DFT results

Q: What does transition-state theory on HSE06-D3(BJ)//r2SCAN+rVV10 give for the reaction [C11H19O2]* + HfCp(NMe2)3 → NMe2* + [C11H19O2]Hf(C5H5)(NMe2)2* (HfCp(NMe2)3 = (cyclopentadienyl)tris(dimethylamido)hafnium) at a full inhibitor layer of 2,2,6,6-tetramethyl-3,5-heptanedione (enol) (bound by Hthd + OH* → C11H19O2* + H2O; 1.4 per nm²), less one molecule per cell, on a-SiO2 (4.1 OH/nm²) (A = 1.45 nm², P = 10 Pa) (remark: not checked against measurements; an unconfirmed saddle; one patch of a glass that a learned potential made; the slab has a lower form; with estimated vibrations)?
A: The log10 of the rate constant of the reaction from the adsorbed state in s⁻¹ (250 °C) is -21.5.

Q: What does transition-state theory on rev-vdW-DF2//r2SCAN+rVV10 give for the reaction OctPO3H2 → C8H18O3P* + H* (by C-H scission; OctPO3H2 = octylphosphonic acid) on bare Mo(110) slab (A = 1.54 nm², P = 10 Pa) (remark: this method missed its lab check on sticking probabilities; crowded by its periodic images; with estimated vibrations)?
A: The log10 of the rate constant of the reaction from the adsorbed state in s⁻¹ (250 °C) is 7.1.

Q: What does transition-state theory on optB88-vdW//r2SCAN+rVV10 give for the reaction Mo(CO)6 → Mo(CO)5* + CO at a full inhibitor layer of butyltrihydroxysilane (bound by Si(nBu)(OH)3 + NH2* → SiC4H11O3* + NH3; 3.4 per nm²) on a-Si3N4 with an areal density of 4.3 per nm² for NH2 and 4.3 per nm² for NH (A = 1.16 nm², P = 10 Pa) (remark: not checked against measurements; from a constrained structure, not a true saddle; its edge-sharing tetrahedra may be unusually reactive; one patch of a glass that a learned potential made; the slab has a lower form; with estimated vibrations)?
A: The log10 of the rate constant of the reaction from the adsorbed state in s⁻¹ (250 °C) is -29.5.

Task: estimate the transition-state theory on rev-vdW-DF2//r2SCAN+rVV10 result for the reaction O-[C4H12NSi]* + MoO2Cl2 → O-MoOCl2(O[C4H12NSi])* at a full inhibitor layer of bis(dimethylamino)dimethylsilane (bound by SiMe2(NMe2)2 + H* → SiC4H12N* + C2H7N; 2.0 per nm²) on a-TiO2 (4.1 OH/nm²) (A = 1.46 nm², P = 10 Pa) (remark: not checked against measurements; one patch of a glass that a learned potential made; with estimated vibrations).
Answer: log10 of the rate constant of the reaction from the adsorbed state in s⁻¹ (400 °C) 4.6

Task: estimate the transition-state theory on optB88-vdW//r2SCAN+rVV10 result for the reaction Ta(NMe2)5 → Ta(NMe2)4* + NMe2* (Ta(NMe2)5 = pentakis(dimethylamido)tantalum) at a full inhibitor layer of (dimethylamino)trimethylsilane (bound by SiMe3(NMe2) → SiC5H14N* + ½ H2; 1.9 per nm²) on bare Ru(0001) (1.57 nm² cell, gas at 10 Pa) (remark: not checked against measurements; the inhibitors move aside, over an unknown barrier; with estimated vibrations).
Answer: log10 of the rate constant of the reaction from the adsorbed state in s⁻¹ (250 °C) -13.1

Q: What does transition-state theory on ωB97M-V//r2SCAN+rVV10 give for the reaction O-H* + Ru(tmm)(CO)3 → O-Ru(CO)3(tmm·H)* (Ru(tmm)(CO)3 = tricarbonyl(trimethylenemethane)ruthenium) at a full inhibitor layer of aniline (bound by aniline + OH* → C6H6N* + H2O; 4.5 per nm²), less one molecule per cell, on a-Al2O3 (7.2 OH/nm²) (A = 1.11 nm², P = 10 Pa) (remark: not checked against measurements; a surface atom is drawn up, over an unknown barrier; from a constrained structure, not a true saddle; one patch of a glass that a learned potential made; the slab has a lower form; with estimated vibrations)?
A: The log10 of the rate constant of the reaction from the adsorbed state in s⁻¹ (250 °C) is -23.5.

Q: What does transition-state theory on optB88-vdW//r2SCAN+rVV10 give for the reaction Hf(OtBu)4 → Hf(OtBu)3* + OtBu* (Hf(OtBu)4 = tetrakis(tert-butoxo)hafnium) at a full inhibitor layer of ethanol (bound by EtOH → C2H5O* + ½ H2; 4.7 per nm²) on bare Cu(111) slab (A = 1.48 nm², P = 10 Pa) (remark: not checked against measurements; the inhibitors move aside, over an unknown barrier; with estimated vibrations)?
A: The log10 of the rate constant of the reaction from the adsorbed state in s⁻¹ (250 °C) is -18.1.

Task: estimate the transition-state theory on optB88-vdW//r2SCAN+rVV10 result for the reaction Ru(tmm)(CO)3 → Ru(tmm)(CO)2* + CO (Ru(tmm)(CO)3 = tricarbonyl(trimethylenemethane)ruthenium) at a full inhibitor layer of butylphosphonic acid (bound by BuPO3H2 + OH* → PC4H10O3* + H2O; 3.3 per nm²) on amorphous HfO2 with 6.7 OH per nm² (1.19 nm² cell, gas at 10 Pa) (remark: not checked against measurements; a higher saddle may lie on the way; an unconfirmed saddle; an upper limit; one patch of a glass that a learned potential made; with estimated vibrations).
Answer: log10 of the rate constant of the reaction from the adsorbed state in s⁻¹ (250 °C) -16.9

Q: What does transition-state theory on optB88-vdW//r2SCAN+rVV10 give for the reaction RuCp2 → Ru(C5H5)* + C5H5* (RuCp2 = bis(cyclopentadienyl)ruthenium) on monoclinic ZrO2(-111), hydroxylated (4.5 bridging OH per nm²) (A = 1.33 nm², P = 10 Pa) (remark: r2SCAN+rVV10 missed its lab check on sticking probabilities; the saddle may be that of another motion; with estimated vibrations)?
A: The log10 of the rate constant of the reaction from the adsorbed state in s⁻¹ (250 °C) is -6.6.

Task: estimate the transition-state theory on optB88-vdW//r2SCAN+rVV10 result for the reaction Mo(NMe2)4 → Mo(NMe2)3* + NMe2* (Mo(NMe2)4 = tetrakis(dimethylamido)molybdenum) at a full inhibitor layer of acetic acid (bound by AcOH → C2H3O2* + ½ H2; 7.4 per nm²) on bare W(110) slab (A = 1.48 nm², P = 10 Pa) (remark: not checked against measurements; from a constrained structure, not a true saddle; the inhibitors move aside, over an unknown barrier; with estimated vibrations).
Answer: log10 of the rate constant of the reaction from the adsorbed state in s⁻¹ (250 °C) -69.9

Task: estimate the transition-state theory on optB88-vdW//r2SCAN+rVV10 result for the reaction [C6H6N]* + Mo(PhEt)2 → [C6H6N]Mo(PhEt)* + PhEt (Mo(PhEt)2 = bis(ethylbenzene)molybdenum) at a full inhibitor layer of aniline (bound by aniline → C6H6N* + ½ H2; 4.5 per nm²) on bare TiN(100) (1.78 nm² cell, gas at 10 Pa) (remark: not checked against measurements; from a constrained structure, not a true saddle; with estimated vibrations).
Answer: log10 of the rate constant of the reaction from the adsorbed state in s⁻¹ (250 °C) -46.2

Q: What does transition-state theory on rev-vdW-DF2//r2SCAN+rVV10 give for the reaction Mo(CO)5* + H2 → Mo(CO)4(H2)* + CO on amorphous MoO3 with 4.1 OH per nm² (a model of molybdenum's native oxide), carrying the product of Mo(CO)6 → Mo(CO)5* + CO (1.46 nm² cell, gas at 10 Pa) (remark: not checked against measurements; from a constrained structure, not a true saddle; one patch of a glass that a learned potential made; the precursor's own reaction is doubtful; with estimated vibrations)?
A: The log10 of the rate constant of the reaction from the adsorbed state in s⁻¹ (250 °C) is -1.8.